Calculated properties

With DFT (LDA), we obtain for La5Sn3Se (P6_3/mcm, No. 193) a theoretical band gap of 0.00 eV. With an optimally tuned hybrid with spin-orbit coupling, we obtain for Cu6SnSi2S9 (Cc, No. 9) a theoretical band gap of 1.60 eV. With DFT-HSE06, we obtain for Cu8Ni4Fe3AlS16 (P-4, No. 81) a theoretical band gap of 0.00 eV. Calculations on NaSiB3 (R-3m, No. 166) with DFT-HSE06 yield a theoretical band gap of 3.39 eV. Calculations on Sc4Hf3O12 (R-3, No. 148) with DFT-HSE06 yield a theoretical band gap of 6.02 eV. With DFT-HSE06, we obtain for Mg2Zn2Ta2O9 (P-3c1, No. 165) a theoretical band gap of 5.44 eV. As measured, Cs2AgBiBr6 (Fm-3m) has a band gap of 2.19 eV (elpasolite (double perovskite), powder, indirect). Calculations on elpasolite CABB with HSEsol yield a theoretical band gap of 1.98 eV. With HSE06 with spin-orbit coupling, we obtain for Ba3Si4S (I4/mcm, No. 140) a theoretical band gap of 1.18 eV.